Simulation summary

Fm-3m Rh(100) on P63/mmc La(0001)
functional: r2SCAN+rVV10
work of separation: 4.48 J/m²
shortest distance across: 2.48 Å
contact potential: 1.77 eV

junction between SrHfO3 and La0.5Bi0.5Ga0.5In0.5O3, pseudomorphic on SrHfO3(001)
functional: a dielectric-dependent hybrid with spin–orbit coupling
remark: this method failed a lab check: barrier for electrons
electron barrier from the first layer into the second: -1.573 eV

In0.5Ga0.5As on InP(001) with F incorporated interstitially at the interface, areal density 1.43 × 10¹⁴ cm⁻²
functional: r2SCAN
segregation energy (from the interior of InP): -0.18 eV
segregation energy (from the interior of In0.5Ga0.5As): -0.22 eV
partition energy (inside In0.5Ga0.5As less inside InP): 0.04 eV

crystalline Ti3Au on amorphous HfO2 with 4.5 O/nm² between them
functional: r2SCAN with HSE06 band edges
remark: a learned potential made the glass; doubtful
hole barrier: 4.286 eV

NbTe2 (20-1) [C2/m]/ZnS (10-10) [P63mc] [4H polytype]
functional: r2SCAN+rVV10 with HSE06 band edges
remark: this method failed a lab check: a barrier's change between two metals on one substrate
electron barrier: 2.15 eV
hole barrier: 1.29 eV

Au3Zr on amorphous Al2O3
functional: r2SCAN
remark: a learned potential made the glass; this method failed a lab check: effective work function on HfO₂
effective work function: 4.333 eV

interface between Sc and InAlAs2 (001)
functional: r2SCAN with HSE06 band edges
remark: this method failed a lab check: a barrier's change between two contacts on one III–V crystal; this method failed a lab check: a barrier's change between two nitrides or other such compounds on Si or Ge
electron barrier: 0.43 eV
hole barrier: 0.93 eV

PtS (101) [P42/mmc]/GeTe (11-20) [R3m] interface
functional: r2SCAN+rVV10 with HSE06 band edges
valence offset (film less substrate): -0.87 eV
conduction offset (film less substrate): -0.01 eV

Pm-3m LaZn(100) on R-3m CuGaO2(01-12)
functional: r2SCAN+rVV10 with HSE06 band edges
remark: this method failed a lab check: a barrier's change between two metals on one substrate
electron barrier: 0.55 eV
hole barrier: 1.89 eV

amorphous Y0.7Ti0.3O1.41N0.16–GaN interface
functional: r2SCAN
remark: a learned potential made the glass
insulator density: 4.615 g/cm³
insulator's optical permittivity: 4.257

NbB (010) [Cmcm]/HfO2 (001) [P42/nmc] interface
functional: r2SCAN+rVV10
shortest distance across: 2.03 Å
interface dipole: -0.33 eV

Sm2O2S (0001) [P-3m1]/SiC2N4 (110) [Pn-3m] interface
functional: r2SCAN+rVV10 with HSE06 band edges
remark: 4f levels left out
valence offset (film less substrate): 0.45 eV
conduction offset (film less substrate): -1.18 eV